Simulation summary

We ran WC on the (110) surface plane of indium antimonide (InSb) (9.2 Å thick film) (remark: doubtful: it includes the strain energy of another functional's geometry) and found that its specific surface energy is 0.46 J/m^2.
When the (11-20) surface plane of dicalcium nitride (Ca2N) [R-3m, no. 166] (8.9 Å thick film) is calculated with LDA (remark: doubtful: it includes the strain energy of another functional's geometry), the specific surface energy is 0.94 J/m^2.
When the (0001) surface plane of α-titanium [P63/mmc, no. 194] (6.8 Å thick film) is calculated with optB88-vdW (remark: doubtful: it includes the strain energy of another functional's geometry), the specific surface energy is 2.14 J/m^2. In the lab, Ti (P63/mmc) shows a mean surface energy of 1.7 J/m².
When the (11-20) surface plane of lithium thioindate (LiInS2) [R3m, no. 160] (5.6 Å thick film) is calculated with PBEsol, the specific surface energy is 0.48 J/m^2.
When the (10-11) surface plane of brizziite (sodium antimonate) (9.0 Å thick film) is calculated with PBE+D3(BJ) (remark: doubtful: it includes the strain energy of another functional's geometry), the specific surface energy is 1.15 J/m^2.
We ran PBE+U on the (100) surface plane of lithium chromium fluoride (Li2CrF6) [P42/mnm, no. 136] (4.6 Å thick film) (remark: doubtful: it includes the strain energy of another functional's geometry) and found that its specific surface energy is 0.85 J/m^2.
We ran r2SCAN on the (11-20) surface plane of CGeNbSi [P3m1, no. 156] (7.3 Å thick film) (remark: doubtful: it includes the strain energy of another functional's geometry) and found that its specific surface energy is 1.13 J/m^2.
We ran PBE on the (11-20) surface plane of magnesium cadmium selenide (MgCdSe2) [R-3m, no. 166] (3.9 Å thick film) (remark: doubtful: it includes the strain energy of another functional's geometry) and found that its specific surface energy is 0.45 J/m^2.
When the (100) surface plane of bismuth niobium telluride (BiNbTe4) [Pmn21, no. 31] (7.6 Å thick film) is calculated with PET-OMAD-S (machine-learned potential), the specific surface energy is 0.30 J/m^2.
When the (110) surface plane of TaRu2Al intermetallic [P4/mmm, no. 123] (6.5 Å thick film) is calculated with LDA (remark: doubtful: it includes the strain energy of another functional's geometry), the specific surface energy is 2.83 J/m^2.
We ran LDA on the (110) surface plane of tetraindium triselenide (In4Se3) [Pnnm, no. 58] (9.3 Å thick film) and found that its specific surface energy is 0.48 J/m^2.
When the (100) surface plane of PbFCl-type barium hydride chloride (6.6 Å thick film) is calculated with PBE+D3 (remark: doubtful: it includes the strain energy of another functional's geometry), the specific surface energy is 0.60 J/m^2.